SevenNet-0 (machine-learned potential) gives the (010) orthorhombic tin mercury selenide SnHg₃Se₄ surface (space group Pmn2₁, No. 31) (15.0-Å-thick slab) a specific surface energy of 0.10 J m⁻².

DFT-PBEsol gives the (10-10) surface of BeZn2STe2 (space group P63mc) (3.5 Å film) a specific surface energy of 0.27 J m⁻².

hybrid DFT (HSE06) gives the (001) surface of NbSn2 (space group I4/mmm) (18.5 Å film) (remark: doubtful: it includes the strain energy of another functional's geometry) a specific surface energy of 1.12 J m⁻².

DFT-PBEsol gives the (11-20) surface of Ag3Cu (space group P-6m2) (5.6 Å film) a specific surface energy of 1.22 J m⁻².

DFT (r2SCAN) predicts that the (101) tetragonal lanthanum titanium nitride La₃Ti₂N₆ surface (space group I4/mmm, No. 139) (11.6-Å-thick slab) has a specific surface energy of 1.27 J m⁻².

PET-OMat-S (machine-learned potential) gives the (110) surface of MoCo2Al (space group P4/mmm) (5.7 Å film) a specific surface energy of 2.55 J m⁻².

DFT-PBEsol predicts that the (110) surface of Fr2KAlCl6 (space group Fm-3m) (15.0 Å film) has a specific surface energy of 0.20 J m⁻².

DFT-PBEsol gives the (001) surface of Sr2CuP2O8 (space group C2/m) (12.6 Å film) (remark: not the ground state) a specific surface energy of 0.38 J m⁻².

hybrid DFT (HSE06) predicts that a (001) slab of tetragonal ZrAu intermetallic (space group P4/nmm, No. 129) (12.6-Å-thick slab) (remark: doubtful: it includes the strain energy of another functional's geometry) has a specific surface energy of 2.33 J m⁻².

PET-OMat-S (machine-learned potential) gives the (10-10) hexagonal Pd₆Ge₂As surface (space group P-62m, No. 189) (5.9-Å-thick slab) a specific surface energy of 1.21 J m⁻².

hybrid DFT (HSE06) gives a (100) slab of tetragonal PtNi₂Cu₅ intermetallic (space group I4/mmm, No. 139) (5.4-Å-thick slab) (remark: doubtful: it includes the strain energy of another functional's geometry) a specific surface energy of 1.15 J m⁻².

DFT (r2SCAN) gives a (10-10) slab of rhombohedral Y₄PdZn₂Al intermetallic (space group R-3m, No. 166) (7.2-Å-thick slab) a specific surface energy of 1.28 J m⁻².